Calculated properties

Na2BaSiSe4 (I-42m) | r2SCAN meta-GGA (remark: without LO-TO splitting) | top optical phonon: 407 cm-1
LaTiPt2Zn (I-4m2), +1.5% biaxial strain in the (100) plane | DFT (PBEsol) (remark: without LO-TO splitting) | top optical phonon: 230 cm-1
AlB₄N₄P (R3m), sheared by +1.2% between the [11-20] and [1-100] axes | r2SCAN meta-GGA (remark: without LO-TO splitting) | top optical phonon: 1157 cm-1
GaSrPO (P3m1) | PET-MAD-S 1.6 (machine-learned potential) (remark: without LO-TO splitting) | top optical phonon: 573 cm-1
ZrV2N (P4/nmm) | DFT (PBEsol) (remark: without LO-TO splitting) | top optical phonon: 544 cm-1
Hg₂GeSiBi₄ (I-4) | rev-vdW-DF2 (remark: without LO-TO splitting) | top optical phonon: 263 cm-1
LaAgO2 (P63/mmc) | r2SCAN meta-GGA (remark: without LO-TO splitting) | top optical phonon: 622 cm-1
Pt₄S₇Te (R3m), fixed Mo₄S₇Te cell | DFT (PBEsol) (remark: without LO-TO splitting) | top optical phonon: 361 cm-1
dihafnium silicide (I4/mcm), (001) plane strained biaxially by +2.4% | BEEF-vdW (remark: without LO-TO splitting) | top optical phonon: 343 cm-1
KCsSbF₆ (P3m1) | DFT (PBEsol) (remark: without LO-TO splitting) | top optical phonon: 486 cm-1
H₂SeCl (P1), under an applied pressure of 2 GPa | HSE06+D3(BJ) (remark: without LO-TO splitting) | top optical phonon: 2458 cm-1
B₇P₂Bi₃Sb₂ (R3m) | DFT (PBEsol) (remark: without LO-TO splitting) | top optical phonon: 744 cm-1
CuInAu₂Sb₂ (R3m) | PET-OMat-S (machine-learned potential) (remark: without LO-TO splitting) | top optical phonon: 158 cm-1
TiNb₂TaC₄ (P3m1) | r2SCAN meta-GGA (remark: without LO-TO splitting) | top optical phonon: 675 cm-1
BiSbTe₂Cl₂ (Pm) | HSE06+D3 (remark: without LO-TO splitting) | top optical phonon: 195 cm-1
Zn₂HgMg₂O₅ (R3m) | r2SCAN meta-GGA (remark: without LO-TO splitting) | top optical phonon: 620 cm-1
Ga₃Fe₂Mn (Cmmm) | PET-OMat-S (machine-learned potential) (remark: without LO-TO splitting) | top optical phonon: 297 cm-1
Sc₄Y (I4/mmm) | DFT (PBEsol) (remark: without LO-TO splitting) | top optical phonon: 199 cm-1
magnesium telluride (F-43m), [110] axis strained uniaxially by -1% | r2SCAN meta-GGA (remark: without LO-TO splitting) | top optical phonon: 241 cm-1; vs lab value: unstrained MgTe (phase not stated): zone-centre TO phonon = 235 cm⁻¹ (300 K, Raman spectroscopy)
NiWTi₂ (P4/mmm) | DFT (PBEsol) (remark: without LO-TO splitting) | top optical phonon: 306 cm-1
AlSc₂Ga₂N₅ (R3m) | DFT (PBEsol) (remark: without LO-TO splitting) | top optical phonon: 711 cm-1
PtRbO₆I (P312), (11-20) plane strained biaxially by -1.6% | r2SCAN meta-GGA (remark: without LO-TO splitting) | top optical phonon: 673 cm-1
Al₂GaCo₃ (P4/mmm) | HSE06 hybrid DFT (remark: without LO-TO splitting) | top optical phonon: 435 cm-1
Tl3TeBr (C2/m), -1.5% biaxial strain in the (100) plane | HSE06 hybrid DFT (remark: without LO-TO splitting) | top optical phonon: 102 cm-1
AuSn2Sb (R-3m), +3% biaxial strain in the (0001) plane | r2SCAN meta-GGA (remark: without LO-TO splitting) | top optical phonon: 117 cm-1
Ga₃InN₄ (R3m) | PET-OMat-S (machine-learned potential) (remark: without LO-TO splitting) | top optical phonon: 682 cm-1
MnPb₂O₃ (Immm) | r2SCAN meta-GGA (remark: not the ground state; without LO-TO splitting) | top optical phonon: 539 cm-1
Ge₂Si₃C₂ (R3m) | r2SCAN meta-GGA (remark: without LO-TO splitting) | top optical phonon: 775 cm-1
Ti₂Ba₃O₇ (I4/mmm) | DFT (PBEsol) (remark: without LO-TO splitting) | top optical phonon: 606 cm-1
Ag₂AuMg₃ (P4/mmm) | EAM (force field) (remark: without LO-TO splitting) | top optical phonon: 280 cm-1
Mo₃TaN₄ (P-3m1) | DFT (PBEsol) (remark: without LO-TO splitting) | top optical phonon: 611 cm-1
AuNi₃Fe₂ (P4/mmm) | r2SCAN meta-GGA (remark: doubtful: it relaxed to a cell whose proportions differ from the given one's by over 8%; without LO-TO splitting) | top optical phonon: 269 cm-1